DFT results

chromium(III) oxychloride (CrOCl) (space group Pmmn, #59), r2SCAN+U+rVV10 relaxed structure by r2SCAN0 → calculated electronic band gap 4.74 eV [experiment: band gap = 2.8 eV]
weissbergite (thallium antimony sulfide), based on the r²SCAN-rVV10 crystal structure by HISS → calculated electronic band gap 2.08 eV [experiment: band gap = 1.56 eV (300 K, indirect, reflectivity)]
Pb$_7$O$_7$BBr$_3$ (space group C2/c, #15) by HSE06 → calculated electronic band gap 2.95 eV
FeBaSi$_4$O$_{10}$ (space group P4/ncc, #130) by B3LYP → calculated electronic band gap 4.59 eV